Task: estimate the r²SCAN result for an In atom (neighbours O at 2.03, 2.07, 2.08 and 2.12 Å; nearest metal In at 3.25 Å; 2.13 Å from the defect) at an O vacancy (charge +1; the missing O was bonded to 3 In and 1 Ga; nearest metals In at 1.9 Å, In at 2.1 Å, Ga at 2.4 Å, In at 2.6 Å and In at 3.8 Å) in amorphous In-Ga oxide (In:Ga = 1:1) (remark: not checked against measurements; a learned potential made the glass; this method's Ga and In couplings were 30 to 70% too small in two measured radicals; the isotropic part lacks core polarization; this form is never the stable one in HSE06).
Answer: isotropic ¹¹⁵In HFCC 365 MHz, principal value of A(¹¹⁵In) with the smallest magnitude 343 MHz, A<sub>mid</sub>(¹¹⁵In) (hyperfine principal value of intermediate magnitude) 349 MHz and principal hyperfine parameter A<sub>ii</sub> of ¹¹⁵In (largest in magnitude) 403 MHz

Q: What does r²SCAN give for a Zn atom (bonded to 5 O; 3.94 Å from the defect) at an O vacancy (charge 0; the missing O was bonded to 3 In and 1 Ga; nearest metals In at 1.8 Å, In at 2.0 Å, In at 2.2 Å, Ga at 2.4 Å and Ga at 3.3 Å) in non-crystalline InGaZnO<sub>4</sub> (remark: such values missed their lab check; a learned potential made the glass)?
A: The ⁶⁷Zn C_Q is 29.3 MHz and the EFG tensor asymmetry is 0.57.

Task: estimate the a mean-field microkinetic model on rev-vdW-DF2 (worse than guessing on published processes) result for three-reactant thermal ALD of iridium on the Ir(111) facet, with an IrH(CO)<sub>4</sub> dose, then a HI dose, then a H<sub>2</sub> dose (doses: 10 Pa for 2 s then 100 Pa for 10 s then 100 Pa for 10 s, with 5 s purges) (remark: this model missed its lab check; the model has no sink for the precursor's carbon, so any that stays limits growth; by-products leave only because the model's crowding weakens their binding; unlimited, CVD-like growth from an endless supply of gas, with solid C favoured).
Answer: net Ir growth per cycle at 100 °C 4.6 atoms/nm², net Ir growth per cycle at 200 °C 1800 atoms/nm² and net Ir growth per cycle at 300 °C 120000 atoms/nm²

Task: estimate the rev-vdW-DF2 result for the step c-[CH(SiI<sub>2</sub>)CHCHCHCH](ad) → c-[CH(SiI)CHCHCHCH](ad) + I(ad) on the Si-terminated (011) facet of PtSi (b < a < c) (remark: not checked against measurements).
Answer: energy change of the surface reaction, each species adsorbed on its own -0.30 eV

Q: What does r²SCAN+rVV10//rev-vdW-DF2 give for Al(acac)Cl<sub>2</sub>* on Al/Ir-terminated IrAl(110) (acac: acetylacetonate) (remark: the same calculation in rev-vdW-DF2 missed its lab check on binding energies; some starts fell apart, so it may be short-lived)?
A: The harmonic ΔG<sub>ads</sub> at 200 °C, 10 Pa is -0.52 eV, the harmonic ΔG<sub>ads</sub> at 300 °C, 10 Pa is -0.18 eV and the harmonic ΔG<sub>ads</sub> at 400 °C, 10 Pa is 0.16 eV.

Task: estimate the r²SCAN result for the I2 stacking fault on (0 0 0 1) with displacement vector 1/3[1 0 -1 0] in hcp Ru.
Answer: largest-hole radius (distance to nearest atomic nucleus) 1.92 Å

Task: estimate the DD-r²SCAN result for the H<sub>i</sub>-Au<sub>Si</sub> associate in diamond cubic silicon (Fd-3m) (total spin moment of 1 μB in the +1 charge state and 2 μB in the 0 charge state) (remark: the spin is unsure; such values missed their lab check).
Answer: luminescence band width at 0 K for capture of an electron by the defect with charge +1 0.10 eV and free-to-bound emission linewidth at 0 K (hole capture in charge state 0) 0.09 eV

Q: What does r²SCAN give for interstitial F in amorphous In-Zn oxide (In:Zn = 1:3) (at a site where it rests at charge -1 as a fluoride ion, with F bonded to In at 2.15 Å, Zn at 2.16 Å, Zn at 2.24 Å, Fermi level at the conduction band minimum, against ½F2) (remark: a learned potential made the glass; not checked against measurements; one site in one model)?
A: The defect formation energy, q = -1 is -2.89 eV.

Q: What does B2GP-PLYP-D3(BJ)//ωB97X-D3(BJ) give for the gas-phase ion-pair formation e⁻ + Pd(CO) → Pd⁻ + CO⁺ + e⁻ (remark: not checked against measurements)?
A: The thermochemical onset at 0 K is 15.55 eV.

Task: estimate the HSE06+rVV10 on r²SCAN+rVV10 geometries result for isolated Sb atom on free-standing monolayer 1H-MoS<sub>2</sub> containing a tilt grain boundary of misorientation angle 21.8° made of 5- and 7-membered rings with S-S homoelemental bonds (landing site, 120 atoms in the sheet supercell) (remark: the cell has a second, opposite boundary).
Answer: ε<sub>HOMO</sub> relative to E<sub>vac</sub> on the atom's side -5.55 eV and lowest unoccupied level relative to vacuum on the atom side -5.16 eV

Q: What does r²SCAN give for B<sub>Si</sub> in beta-silicon nitride (P6<sub>3</sub>/m) (charge -1, Cs symmetry, atom: the defect's B, with 4 N as neighbours)?
A: The ω<sub>E</sub> (stiffest axis, all other atoms clamped) is 707 cm^-1, the Einstein-oscillator wavenumber ν̃_E for one atom vibrating along its second-stiffest axis in an otherwise rigid lattice is 693 cm^-1 and the lowest vibrational wavenumber from the single-atom partial Hessian (all other atoms frozen) is 666 cm^-1.

Task: estimate the HISS result for a complex of S with a Si dangling bond (back-bond atoms: Ge, O, Si) near the interface of HfO<sub>2</sub>/SiO<sub>2</sub> on Si<sub>0.75</sub>Ge<sub>0.25</sub>(001) held at the in-plane lattice constant of Si (Si<sub>0.75</sub>Ge<sub>0.25</sub> side, 0.6 Å from interface 1, i.e. the upper (001) face of Si<sub>0.75</sub>Ge<sub>0.25</sub> meeting SiO<sub>2</sub>) (remark: one site in one model; a metastable level in HSE06; a lower structure may be missing; the passivant also bonds to other atoms; the defect moves or rebonds away from this site; the same calculation in HSE06 missed its lab check).
Answer: energy of the +1/0 transition level relative to the valence-band edge of Si<sub>0.75</sub>Ge<sub>0.25</sub> 0.49 eV

Task: estimate the HSE06-D3(BJ)//r²SCAN+rVV10 result for the etch step (*O)SiF3 + NH3(g) → *OH + SiF3(NH2)(g) (NH3 breaking the last Si-O back bond; once the site has reacted with 1 HF) on (0001) face of alpha-quartz SiO<sub>2</sub> bearing 9.7 geminal silanols per square nanometer (periodic slab with a lateral area of 1.44 nm²) (remark: not checked against measurements).
Answer: binding energy of the reactant to the surface (negative if bound) -0.76 eV, E<sub>rxn</sub> (non-interacting products minus non-interacting reactants) 0.82 eV, energy of the separated products relative to the separated reactants for the best site found 0.44 eV and reaction energy from separated reactants to adsorbed products -0.02 eV

Q: What does rev-vdW-DF2 give for one Ru atom on free-standing monolayer 1H-TaS2 with one Ta vacancy (where it lands) (remark: the same calculation in r2SCAN+rVV10 missed its lab check)?
A: The vertical distance from the sheet midplane is 0.00 Å.

Task: estimate the PBE0-D3(BJ)/SMD//B3LYP-D4 result for Si–Si bond oxidation by H<sub>2</sub>O<sub>2</sub> in the presence of NH<sub>3</sub> in water (Si(SiH<sub>3</sub>)(OH)<sub>2</sub>-SiH<sub>3</sub> cluster model of Si) (microsolvated by 3 additional waters, 1 M etchant with its components preassociated, oxidation via a stepwise route) (remark: this method missed its lab check; the change with temperature is unreliable).
Answer: log10(k<sub>Eyring</sub>/s⁻¹) per bond at 80 °C with 1 mol/L pre-associated etchant 3.4

Q: What does r²SCAN+rVV10 give for an adsorbed tantalum cluster of 6 atoms on clean GaN(10-10) (most stable three-dimensional or standing geometry)?
A: The minimum Ta-Ta interatomic distance in the cluster is 2.47 Å, the minimum distance to surface N atoms is 1.95 Å, the Bader charge transfer from the cluster to the support (positive when the cluster loses electrons) is 2.61 e, the net Hirshfeld spin moment of the cluster is 1.7 Bohr magnetons and the energy to detach the cluster from the support with its shape held frozen (positive if bound) is 15.03 eV.

Task: estimate the ωB97M-V//ωB97X-D3(BJ) result for gaseous BI (name: boron monoiodide).
Answer: vertical ionization potential 9.48 eV and AIE 9.28 eV

Task: estimate the r²SCAN+rVV10//rev-vdW-DF2 result for the ligand detachment step from CuO(hfac)* to CuO* + hfac* at the Cu(111) surface (hfac: hexafluoroacetylacetonate) (remark: the same calculation in rev-vdW-DF2 missed its lab check).
Answer: activation energy (E<sub>a</sub>) relative to the adsorbed reactant state 0.94 eV

Q: What does collision-limit rate theory on r²SCAN-D4//ωB97X-D3(BJ) give for the gas-phase reaction Al(CH3CH(CH3)O)(CH3)2 + Si(NH2)(OSiH3)3 → Al(NHSi(OSiH3)3)(CH3)2 + CH3CH(CH3)OH (second reactant: a molecular model of an amino group on oxide; surface modeled: silicon oxynitride) (remark: not checked against measurements; no saddle was found, and the real rate may be far lower; the pair has a much lower bound form, so the molecule may stay on the site instead; the new group bends back onto the metal, which a surface may not allow)?
A: The log10 of an upper limit on the rate constant (cm³ molecule⁻¹ s⁻¹) at 100 °C in the high-pressure limit is -15.7, the log10 of an upper limit on the rate constant (cm³ molecule⁻¹ s⁻¹) at 200 °C in the high-pressure limit is -14.7, the log10 of an upper limit on the rate constant (cm³ molecule⁻¹ s⁻¹) at 300 °C in the high-pressure limit is -14.1 and the log10 of an upper limit on the rate constant (cm³ molecule⁻¹ s⁻¹) at 400 °C in the high-pressure limit is -13.6.

Q: What does RPBE//r²SCAN+rVV10 give for the reaction Zr(NH2)3* + F* + NH3(g) → Zr(NH2)4* + HF(g) at a top Zr atom (originally bonded to 6 F) on β-ZrF4(100) (1.54 nm² cell) (remark: not checked against measurements; a state may be metastable)?
A: The ligand-uptake reaction energy is 1.52 eV.

Task: estimate the rev-vdW-DF2 result for the BH<sub>2</sub>Br/W(110) adsorption system (remark: this method missed its lab check).
Answer: adsorption energy E<sub>ads</sub> (negative = bound) -3.08 eV and reaction energy to form it from the gases BH<sub>3</sub>, HBr and H<sub>2</sub> -3.93 eV

Task: estimate the HSE06 result for Mo on Hf's site in monoclinic HfO2 (P21/c) (in its lowest form at each charge) (remark: not checked against measurements).
Answer: (0/-) defect level above the top of the valence band 3.95 eV, d(E<sub>T</sub> − E<sub>V</sub>)/dp, 0/-1 level 35 meV/GPa and pressure coefficient of the depth of the (0/-1) charge transition level below the conduction band edge -34 meV/GPa

Q: What does LAK on r²SCAN geometries give for an O atom (neighbours Ga at 1.87 Å (which has 4 O), Ga at 1.91 Å (5 O), Ga at 1.92 Å (5 O); 2.34 Å from the defect) at interstitial H (charge 0; as H on metal; nearest metals Zn at 1.7 Å, Zn at 2.6 Å, Ga at 2.9 Å, Ga at 3.2 Å and Zn at 3.3 Å) in amorphous In-Ga-Zn oxide (In:Ga:Zn = 1:2:1) (remark: a learned potential made the glass; the structure isn't a minimum in HSE06; this form is never the stable one in HSE06)?
A: The site-projected s spin magnetisation (PAW sphere) is 0.004 electrons and the p-projected spin density integrated over the atomic PAW sphere is 0.049 electrons.

Task: estimate the r²SCAN+rVV10 result for a free-standing (0001) film of 6 cation layers cut from wurtzite (P63mc) AlN (2×2 cell, with 4 × (NH2⁻ added on the positive face and H⁺ added on the negative face) per 33 Å² cell) (remark: not checked against measurements).
Answer: average cation–NH bond length for 3-fold coordinated NH on the negative polar surface 1.89 Å and mean q<sub>Bader</sub> of NH bound to 3 cations (P− surface) -1.75 e